Simulation summary

crystal & space group & case & theory & highest principal refractive index n$_{max}$ (1550 nm) \\
\hline
Th$_2$AsON & P3m1 & - & r²SCAN with the gap of HSE06, with independent particles & 3.00 \\
Ag8SiS6 & Pna21 & - & r²SCAN with the gap of HSE06, with independent particles & 2.75 \\
Zn$_3$Al$_2$S$_6$ & R3 & - & r²SCAN with the gap of HSE06, with independent particles & 2.24 \\
defect chalcopyrite cadmium gallium telluride & - & - & r²SCAN+rVV10 with the gap of HSE06, with independent particles & 2.98 \\
CuBSeS & I2$_1$2$_1$2$_1$ & gap: own, wavelength: 1550, height: 310 & r²SCAN, with independent particles & 3.00 \\
Ca$_2$ZnN$_2$ & I4/mmm & - & r²SCAN with the gap of HSE06, with independent particles & 2.72 \\
monoclinic AlNbO4 & C2/m & - & r²SCAN with the gap of HSE06, with independent particles & 2.02 \\
CuGaSiSe$_4$ & I$\bar{4}$ & - & r²SCAN with the gap of HSE06, with independent particles & 2.70 \\
MgAl$_2$SiN$_4$ & I$\bar{4}$2m & - & r²SCAN with the gap of HSE06, with independent particles & 2.03 \\
CdCu2GeSeS3 & #8 & - & r²SCAN with the gap of HSE06, with independent particles & 2.90 \\
Ag$_2$InAlSe$_4$ & I$\bar{4}$ & - & r²SCAN with the gap of HSE06, with independent particles & 2.60 \\
InSbSe & P21/m & - & r²SCAN+rVV10 with the gap of HSE06, with independent particles & 3.58 \\
Mg$_2$ZnAs$_2$ & P3m1 & - & r²SCAN with the gap of HSE06, with independent particles & 3.39 \\
GaAlAsP & R3m & - & r²SCAN with the gap of HSE06, with independent particles & 2.97 \\
K$_2$CuAs & Cmcm & - & r²SCAN with the gap of HSE06, with independent particles & 2.66 \\
AgZn$_2$GaSe$_4$ & I$\bar{4}$2m & - & r²SCAN with the gap of HSE06, with independent particles & 2.60 \\